Calculated properties

ZrNiAgSi$_{2}$ (I-4m2)
functional: SevenNet-0 (machine-learned potential)
frequency of the lowest Γ-point optical mode (negative values denote imaginary frequencies): 98.52 1/cm

phenacite-type Zn$_{2}$GeO$_{4}$, uniaxially strained by -3% along [0001], zero transverse strain
functional: rigid-ion Morse (force field)
frequency of the lowest Γ-point optical mode (negative values denote imaginary frequencies): 67.48 1/cm

Fe2Au6Ni (C2/m)
functional: MACE-MPA-0 (machine-learned potential)
frequency of the lowest Γ-point optical mode (negative values denote imaginary frequencies): 53.57 1/cm

CoPt$_{4}$Ni$_{3}$ (I4/mmm)
functional: SevenNet-0 (machine-learned potential)
frequency of the lowest Γ-point optical mode (negative values denote imaginary frequencies): 73.67 1/cm